crystal	symmetry	system	method	remark	result
HfO₄Si	I4₁/amd	La atom occupying a Hf lattice site, net spin moment: 1 μB for charge 0, 0 μB for charge -1	HISS	the carrier changes its orbital on the way; from an extrapolated curve; such barriers missed their lab check, and real ones can be far lower	classical hole trapping barrier from configuration-coordinate potential energy curves, defect charge -1 before capture 0.06 eV
F guest atoms at the symmetric (101̄3)[12̄10] tilt boundary of hcp Ru	-	substitutional solute on the Ru site, 2.25 atoms nm⁻²	LAK + Landauer transport	the same calculation in r2SCAN missed its lab check on pure metals' clean boundaries; may not be converged	excess specific resistance relative to the clean boundary 0.174 fΩ m²; resistance–area product (RA) 0.493 fΩ m²; electron reflection coefficient R (mean) 46.5 %; areal Landauer conductance 0.9437 ×10¹⁵ S/m²
gaseous SiMeCl	-	name: chloro(methyl)silicon	G0W0@ωB97X-D3(BJ)//ωB97X-D3(BJ)	-	vertical ionization energy from occupied level 1 (counted from the HOMO, degenerate levels as one) 9.1 eV; vertical ionization energy from occupied level 2 (counted from the HOMO, degenerate levels as one) 11.9 eV; vertical ionization energy from occupied level 3 (counted from the HOMO, degenerate levels as one) 12.2 eV; vertical ionization energy from occupied level 4 (counted from the HOMO, degenerate levels as one) 12.9 eV; vertical ionization energy from occupied level 5 (counted from the HOMO, degenerate levels as one) 14.7 eV; vertical ionization energy from occupied level 6 (counted from the HOMO, degenerate levels as one) 16.3 eV
interstitial La in p-OSG (SiCOH), CH3/Si = 2/3	-	charge q = +2, E_F − E_VBM = E_g/2, mean of the per-cell minimum-energy sites	r2SCAN+rVV10 on r2SCAN geometries	not checked against measurements; the glass is a bond-switching model	solution energy referenced to bulk La 0.64 eV; incorporation energy relative to an isolated La atom -3.57 eV
reaction Rh(CH2CHCHCH2)(Cp)* → Rh(CH2CHCHCH2)* + (Cp)* on Rh(111) precovered with 1.9 (Cp) per nm²	-	surface cell area 1.57 nm²	harmonic transition-state theory on optB88-vdW//rev-vdW-DF2	the same calculation in rev-vdW-DF2 missed its lab check on clean surfaces' barriers; an adsorbate's ring lies on the surface, and has nearly left its metal; an adsorbed state may be short-lived; no saddle, as the path falls straight to the products; may be too fast, as any rise to the separated fragments isn't counted	log10 of the rate constant of the forward reaction in s⁻¹ at 200 °C 12.7; log10 of the rate constant of the forward reaction in s⁻¹ at 300 °C 12.7; log10 of the rate constant of the forward reaction in s⁻¹ at 400 °C 12.7
hexagonal La₂O₃	-	defect pair of a Si atom occupying a La lattice site and a Ge atom occupying a La lattice site, charge -1, spin 1/2, about C1 symmetry, nucleus: La with 7 O at 2.32 to 2.75 Å, 3.86 Å from the atom with the most spin	r2SCAN on HSE06 geometries	this charge is never the stable one; the isotropic part lacks core polarization	isotropic hyperfine constant a_iso of ¹³⁹La 12.6 MHz; anisotropic HF constant b of ¹³⁹La (defined by A∥ = a + 2b) 1.78 MHz
short-circuited Fe(001)/BaTiO₃(001)/Fe(001) capacitor with a tetragonal P4mm film	-	16 cation planes thick, ending in TiO2 below and BaO above, bcc Fe strained to fit the film, abrupt single-domain model, polarized away from the top interface, reached by spontaneous reversal from the opposite polarity, planes counted from the interface that the polarization points away from	r2SCAN+rVV10	not checked against measurements	out-of-plane polar off-centering of cations relative to anions in cation plane 7 0.12 Å; out-of-plane polar off-centering of cations relative to anions in cation plane 8 0.14 Å; out-of-plane polar off-centering of cations relative to anions in cation plane 9 0.12 Å; out-of-plane polar off-centering of cations relative to anions in cation plane 10 0.13 Å; out-of-plane polar off-centering of cations relative to anions in cation plane 11 0.11 Å; out-of-plane polar off-centering of cations relative to anions in cation plane 12 0.13 Å
p(2×2) asymmetric-dimer reconstruction of clean Ge(100)	-	surface Ge atom (bonded to 3 Ge, and to C of the adsorbate; 0.4 Å below the adsorbate-free surface's top heavy atom; one of 2 alike) beside intact adsorbed benzene, coverage = 0.78/nm2	r2SCAN on r2SCAN+rVV10 geometries	-	Bader effective charge of germanium in the ground state 0.29 e; Bader charge of Ge with the core hole (hole charge included) -0.04 e; range (max − min) of Ge 3d5/2 shifts over like atoms in the initial-state approximation 0.16 eV
added Sn atom in a-Si₂N₂O	-	mean of per-cell minimum-energy sites	r²SCAN	not checked against measurements; a learned potential made the glass; the guest binds to a flaw of the glass in some cells	E(2+/0) - E_VBM 1.15 eV
tetragonal O₃SrTi	-	Hg atom occupying a Ti lattice site, charge -1, spin 1/2, about C1 symmetry, nucleus: Ti with 6 O at 1.87 to 2.08 Å, 3.93 Å from the atom with the most spin	r2SCAN on HSE06 geometries	this charge is never the stable one; some of the distortion may be the host's own; in a test radical the isotropic part was over 25% off the all-electron value	⁴⁷Ti Fermi contact term a_iso -7.75 MHz; ⁴⁷Ti anisotropic hyperfine coupling b (A∥ = a + 2b) -1.59 MHz
amorphous InGaZnO_x (In/Ga/Zn molar ratio 3/2/1)	-	O atom (bonded to 2 In and 2 Zn; 3.10 Å from the defect) at interstitial H (charge -1; as H on metal; nearest metals In at 1.8 Å, In at 1.9 Å, In at 2.7 Å, In at 3.0 Å and Zn at 3.2 Å)	r²SCAN	not checked against measurements; a learned potential made the glass; usually not the lowest form at this charge; without the cell's charged background, about 0.2 eV higher per unit of positive charge; with the core hole its sign may differ	initial-state O 1s core-level shift (CLS) from the mean O binding energy in the defect-free film -0.07 eV; initial-state contribution to the O 1s binding energy shift, referenced to the same atom with no defect present 0.24 eV
HfO₂-on-SiO₂ dielectric stack on the (001) surface of silicon	-	Hf atom (bonded to 5 O at 1.96 to 2.18 Å; 0.7 Å into the amorphous SiO2 from the SiO2/HfO2 interface nearest the channel's upper face) in a stack	PBEsol ΔSCF on HSE06 geometries	atoms' shifts narrowly missed their lab check; one small model of the interface; a final state kept from drawing electrons into an empty level; the frozen core made Hf's shifts 21% too large in test molecules; includes this model's interface dipole	Hf 4f chemical shift from the average binding energy in the bulk-like region of the amorphous HfO₂ 0.65 eV; Hf 4f BE shift due to initial-state effects, relative to the average BE inside the a-HfO₂ layer 0.38 eV; final-state screening component of the Hf 4f XPS shift from the mean line in the bulk-like region of the amorphous HfO₂ 0.27 eV
the aqueous cleavage of the Si-N bond of SiF3-NHSiH3 (a cluster model of silicon nitride) by H3PO4	-	1 further explicit water, etchant at 1 mol/L, associative path	ωB97M-V/SMD//B3LYP-D4	this method missed its lab check	Gibbs free energy of the third intermediate (adduct) relative to the separated reactants at 25 °C -29.9 kJ mol⁻¹; G(TS4) − G(separated reactants), Si-N breaks, 2 H transfers, 25 °C 20.7 kJ mol⁻¹; Gibbs free energy of the product complex relative to the separated reactants at 25 °C -51.5 kJ mol⁻¹
amorphous InGaZnO_x (In/Ga/Zn molar ratio 1/4/1)	-	O atom (bonded to 3 In; 3.41 Å from the defect) at interstitial H (charge +1; as a hydroxyl; nearest metals Zn at 2.4 Å, Ga at 2.5 Å, Ga at 2.5 Å, In at 2.7 Å and In at 2.8 Å)	LAK on r2SCAN geometries	such values missed their lab check; a learned potential made the glass	¹⁷O quadrupole coupling C_Q (eQV_zz/h) 3.87 MHz
C	Fd3̄m	Li at a substitutional site, charge 0, spin 3/2, about C3v symmetry, nucleus: C with 4 C at 1.49 to 1.55 Å, 4.16 Å from the atom with the most spin, mean of 3 alike	r2SCAN on HSE06 geometries	-	spin-up minus spin-down electron count in the atom's Voronoi cell 0.003 electrons
tetragonal (P42/nmc) HfO₂ co-doped with Y on 12.5% and Ge on 6.25% of the cation sites, with compensating vacancies on 3.12% of the O sites	-	zero pressure, one Hf₂₆Y₄Ge₂O₆₂ SQS	LDA	not checked against measurements; the tetragonal cell is distorted, and is tetragonal only on average	ε_∞ (mean) 5.00
bare TiN(100) surface	-	Cl atom (in ClGa; bonded to Ga, and to Ti of the surface) of reacted GaCl3 (split into ClGa (on Ti) and 2 × Cl (on Ti)), coverage = 0.86/nm2	r2SCAN+rVV10	other products may be lower	r(Cl-Ga) 2.51 Å; distance from adsorbate Cl to the bonded surface Ti atom 2.49 Å; height z (z = 0 at the top heavy atom of the adsorbate-free surface) 2.4 Å
wurtzite AlN	P6₃mc	defect pair of a Mg atom occupying an Al lattice site and a Mg atom occupying an Al lattice site, charge 0, spin 1, about Cs symmetry, nucleus: Mg with 4 N at 1.97 to 2.29 Å, part of the defect, 2.02 Å from the atom with the most spin	PBEsol on HSE06 geometries	the isotropic part lacks core polarization	²⁵Mg Fermi contact term a_iso 3.63 MHz; ²⁵Mg axial hyperfine parameter b (A∥ = a + 2b) -0.77 MHz
sapphire (Al₂O₃)	-	defect pair of a Cl atom occupying an O lattice site and a Ca atom occupying an Al lattice site, charge 0, atom: Ca with 6 O at 2.02 to 2.85 Å and 1 Cl at 2.49 Å, part of the defect	HSE06 ΔSCF on r2SCAN geometries	such values missed their lab check, which had only other elements	Ca 2p binding energy minus that of calcium substituting for aluminum in charge state -1 0.75 eV
6-layer stack of BN in Ab Bc Ca Ab Ca Ab stacking	-	stacking sequence read from the bottom up, capital letters denote anions	rev-vdW-DF2	not checked against measurements; this method probably binds layers somewhat too strongly	areal binding energy per interlayer interface 21.42 meV Å⁻²
an O vacancy near the interface of amorphous Hf0.5Zr0.5O2 on amorphous SiO2	-	0.8 Å into the amorphous SiO2 from interface 1, total charge +1, reaction: H in the O vacancy → the vacancy + H on a nearby anion	r2SCAN + harmonic transition-state theory	one path at one site in one model; only H's modes are counted; no tunnelling; not checked against measurements	forward H/D kinetic isotope effect at 125 °C 2.6; forward H/D kinetic isotope effect at 400 °C 1.9; reverse-rate isotope ratio, H over D, at T = 125 °C 4.3; reverse-rate isotope ratio, H over D, at T = 400 °C 2.5
2-QL In₂S₃ film (α-In₂Se₃ prototype) with AcBbA–BcCaB stacking and a tetrahedral–tetrahedral interface	-	at 1 GPa vertical pressure, sites listed from the bottom up, capitals for anions	optB86b-vdW	not checked against measurements; a layer's own planes slip at some shifts, so it may keep its form only by symmetry	valence-band maximum (VBM) vs. vacuum above the slab -7.159 eV; E_C − E_vac,top -6.223 eV
O dangling bond on an O with a single Al neighbor near the interface of amorphous Al₂O₃ on single-layer WSe₂	-	1.1 Å into the amorphous Al2O3 from interface 2, total charge 0, reaction: O-H → bare O + H on a nearby anion	RPBE + transition-state theory with a kT/h prefactor	one path at one site in one model; not checked against measurements	log₁₀ of the forward reaction rate (s⁻¹) including zero-point energy at 125 °C 4.0; log₁₀ of the forward reaction rate (s⁻¹) including zero-point energy at 400 °C 7.9
a parallel bilayer of WSi2N4 sliding from AbBcBbA BcCaCcB to AbBcBbA CaAbAaC stacking	-	at +2% biaxial strain, sites lettered from the bottom, anions in capitals	optB86b-vdW	not checked against measurements	lattice constant (fixed at the monolayer value under this strain) 2.967 Å; change in the electrostatic potential jump, upper minus lower vacuum -358.8 mV; out-of-plane 2D switchable polarisation (magnitude of ΔP_z/2) 1.588 pC/m; theoretical shear strength for interlayer slip 537 MPa; 2D elastic stiffness c11 (single layer) 492.5 N/m; 2D elastic stiffness c12 (single layer) 121.6 N/m
initially bare Al(110), then modified (added Br: 4.4 per nm²)	-	recoil ejection of AlBr from the surface, kick along the outward normal to the group AlBr as a whole with ligands that it shared with its neighbours, which has 7 Al-Al and 1 Br-Al bonds to the surface and whose Al lies 2.40 Å below the highest atom, 0.90 nm² cell at 0 K	r²SCAN	-	mean Al-Al bond length between it and the surface before the kick 2.79 Å; initial length of the Br–Al bond to the surface 2.53 Å; Al-Br bond length within the group before the kick 2.52 Å; total Bader charge of the group before recoil -0.46 e; Bader charge on the kicked Al atom before the kick 0.34 e; mean Bader charge on the bonded Al neighbors before the kick 0.08 e
(Si, Ce) co-doped monoclinic ZrO₂ (P21/c) with 3.12% Si and 3.12% Ce on the cation sites	-	zero pressure, one Zr₃₀SiCeO₆₄ SQS	r2SCAN+rVV10	not checked against measurements	ΔE relative to the polar Pca2_1 phase -28.9 meV per formula unit
bare GaAs(110) surface	-	reaction Ti(NMe2)4 → Ti(NMe2)3* + NMe2* (dissociative adsorption), 1.35 nm² surface cell	HSE06-D3(BJ)//r2SCAN+rVV10	r2SCAN+rVV10 missed its lab check on barriers; a higher saddle may lie on the way; the saddle covers only a later part of the step; the saddle covers only part of the step; the saddle may be that of another motion	barrier for the reverse reaction 0.49 eV
amorphous indium-gallium oxide (1:1 In:Ga)	-	In atom (bonded to 5 O; 3.51 Å from the defect) at interstitial H (charge -1; as a hydroxyl; nearest metals Ga at 2.3 Å, Ga at 2.6 Å, In at 2.6 Å, In at 2.9 Å and Ga at 3.1 Å)	LAK on r2SCAN geometries	such values missed their lab check, which had only other elements; a learned potential made the glass; metals trap two of the electrons, and in HSE06 such forms are almost never as stable as charge +1; includes a lasting rearrangement of the glass	C_Q(¹¹⁵In) 265 MHz
substitutional aluminum (Al_In) with additional fluorine near the a-HfO₂/a-In₂O₃ heterointerface	-	3.0 Å into the a-In₂O₃ from interface 1	HISS	one site in one model; not checked against measurements	passivation reaction energy referenced to F₂ molecules, with the Fermi level at mid-gap of amorphous In₂O₃ (negative = exothermic) -2.14 eV; passivation reaction energy with HF as source and 1/2 H₂ as by-product, E_F at mid-gap of amorphous In₂O₃ (negative if exothermic) 0.90 eV
pristine NiSi(010) in the Pnma setting with b as the smallest lattice parameter	-	surface Ni atom (bonded to 5 Si, and to I and Ti of the adsorbate; level with the adsorbate-free surface's top heavy atom) beside intact adsorbed TiI4, coverage = 0.89/nm2	RPBE ΔSCF on r2SCAN+rVV10 geometries	its lab check passed, but had no case like this; the thin slab distorts; the surface is metastable, as it has a lower form; partly dissociated, with a bond stretched by over 18%; its calibration, in a metal, may not carry over; at best metastable, as a reacted form is lower	Ni 2p3/2 core-level binding energy relative to E_F (calibrated against one experimental peak) 852.71 eV
Be-substituted GaSb (F-43m, 3.12% Be occupancy on the Ga site, 5.5×10²⁰ cm⁻³)	-	periodic dopant array, charge state q = 0, cell fixed to the undoped r2SCAN+rVV10 lattice, no SOC	r²SCAN	not checked against measurements	Fermi level depth below the valence band maximum (undoped host, rigid-band approximation, same hole concentration) 0.254 eV; D(E_F) for rigid bands of the pure host at matched hole density 3.4e+21 per eV per cm³
amorphous indium-zinc oxide (2:1 In:Zn)	-	O atom (neighbours Zn at 1.90 Å (which has 4 O), Zn at 2.08 Å (4 O), In at 2.17 Å (5 O), In at 2.47 Å (5 O); 2.8 Å from the defect) at interstitial H (charge -1; as H on metal; nearest metals In at 1.9 Å, In at 2.0 Å, Zn at 2.9 Å, In at 3.1 Å and In at 3.1 Å)	r2SCAN ΔSCF	not checked against measurements; a learned potential made the glass; usually not the lowest form at this charge; without the cell's charged background, about 0.2 eV higher per unit of positive charge	E_B(O 1s) − ⟨E_B(O 1s, defect-free film)⟩ -0.69 eV